{"compound": "Bi3As5Te6", "space_group": "Pm", "method": "MACE-MPA-0 (machine-learned potential)", "volume per atom [A^3/atom]": 30.5}
{"compound": "Nb2CN", "space_group": "P3m1", "system": "(11-20) surface, 7.7 Å film", "method": "WC", "remark": "doubtful: it includes the strain energy of another functional's geometry", "γ_surf [J m⁻²]": 2.98}
{"compound": "Ga2Y6SeS11", "space_group": "Cm", "method": "hybrid DFT (HSE06)", "average distance from S to the nearest atom [Å]": 2.426, "average distance from Se to the nearest atom [Å]": 2.371}
{"compound": "Fe3O4 (iron(II,III) oxide)", "space_group": "I4_1/amd", "system": "ruthenium dopant on an iron site (6-fold site), 1 out of 12", "method": "BLYP", "density of states within about 0.4 eV of the Fermi energy [states/eV per atom]": 0.913, "spin polarisation near the Fermi level [%]": -32.94, "cell spin magnetic moment [μ_B]": 49.17, "largest local spin magnetic moment μ_spin [μ_B]": 3.887}
{"compound": "SnZnRh", "space_group": "F-43m", "system": "neutral rhodium on the zinc site, 24-atom cell, μi = μi(pure element)", "method": "DFT (PBEsol)", "formation energy [eV]": 0.65}
{"compound": "InRuLa3", "space_group": "R3c", "method": "DFT (r2SCAN)", "a-axis length [Å]": 8.211, "cell length c [Å]": 15.66}
{"compound": "(10-10) InAu2La3Mg3 surface", "space_group": "P-62m", "system": "film thickness 6.5 Å", "method": "hybrid DFT (HSE06)", "work function φ [eV]": 2.76}
{"compound": "TaCuGe", "space_group": "Pnma", "system": "neutral Ge vacancy, 24-atom cell, from the pure elements", "method": "DFT (LDA)", "remark": "doubtful: it includes the strain energy of another functional's geometry", "formation energy [eV]": 2.62}